{"compound": "InP", "space_group": "F-43m", "system": "recoiling P atom, bonded to 4 In, 144-atom cell at 0 K, kicked along [-0.08 -1 -0.75], 33° from pointing at a bonded neighbour, on a line that passes 0.7 Å from the P atom 4.1 Å ahead", "method": "r2SCAN molecular dynamics", "remark": "not checked against measurements; from the kinematics of one head-on collision with a free atom", "threshold Xe ion energy for any lasting displacement damage [eV]": 24.3, "minimum incident electron energy to transfer the threshold displacement energy (any surviving defect) [keV]": 180}
{"compound": "reaction Zn(iPr-amd)(C2H5)* → Zn(iPr-amd)* + C2H5* on Cu(111)", "system": "iPr-amd: N,N'-diisopropylacetamidinate", "method": "r2SCAN+rVV10//rev-vdW-DF2", "remark": "the same calculation in rev-vdW-DF2 missed its lab check", "activation energy from the adsorbed reactant [eV]": 0.69, "transition-state energy relative to the gas-phase reactant [eV]": -1.35}